First-principles data

Calculations on CaHg (Cmcm) with r2SCAN (remark: doubtful: the k-mesh, or the interpolation on it, may be too coarse) yield an a-axis length of 3.955 Å, a b-axis length of 11.84 Å and a lattice parameter c of 4.814 Å. Calculations on Ba<sub>2</sub>TiNbO<sub>6</sub> (Fm-3m) (6 GPa) with r²SCAN+D3(BJ)-ATM yield a V/N of 12.8 Å³ per atom. Experimentally, AlP (F-43m) at ambient pressure has a band gap of 2.45 eV (300 K). Calculations on 2H-aluminum phosphide (1 GPa) with HSE06 yield a calculated electronic band gap of 2.70 eV. Measurements on Se (P3121) find a thermal conductivity of 2.04 W/(m K) (hexagonal, 298 K), a thermal conductivity of 1.31 W/(m K) (gray (trigonal), in the basal plane, 298 K) and a thermal conductivity of 4.52 W/(m K) (gray (trigonal), along c, 298 K). With PET-OMat-S+D3(BJ) (machine-learned potential), we obtain for trigonal selenium an average κ<sub>L</sub> at 300 K of 2.831 W m⁻¹ K⁻¹, an in-plane (⊥ c) lattice thermal conductivity at 300 K of 1.710 W m⁻¹ K⁻¹, a phonon thermal conductivity along the c-axis at 300 K of 5.073 W m⁻¹ K⁻¹ and a mean phonon thermal conductivity κ<sub>ph</sub> at 300 K, excluding phonon-isotope scattering of 2.881 W m⁻¹ K⁻¹.